Within GAM, the (110) surface of Ta2Se3 (P21/m) (5.9 Å film) is found to have a conduction band minimum below the vacuum level of 4.06 eV.
The (110) surface of MgSO4 (I41/amd) (11.6 Å film) was studied in LDA, where its conduction band minimum below the vacuum level equals 3.03 eV.
Within r2SCAN+rVV10, the (11-20) surface of La2CoCuO6 (R-3) (10.9 Å film) (remark: doubtful) is found to have a conduction band minimum below the vacuum level of 5.30 eV.
Within HSE06, a (100) slab of tetragonal silver zinc phosphate (AgZnPO₄) (I4̄, tetragonal) (7.7-Å-thick slab) is found to have a conduction band minimum below the vacuum level of 4.10 eV.
A (111) slab of fluorite neptunium dioxide (12.3-Å-thick slab) was studied in r2SCAN, where its conduction band minimum below the vacuum level equals 3.65 eV.
The (100) surface of CuBiSF2 (Cmcm) (5.8 Å film) was studied in r2SCAN, where its conduction band minimum below the vacuum level equals 3.86 eV.
Within vdW-DF-cx, a two-dimensional crystal of trigonal AlGeTe₃ (P3̄1m, trigonal) (1-layer slab) is found to have a conduction band minimum below the vacuum level of 4.04 eV.
Within optB88-vdW, a two-dimensional crystal of Sc₂SbAsSTe₅ (remark: doubtful) is found to have a conduction band minimum below the vacuum level of 4.71 eV.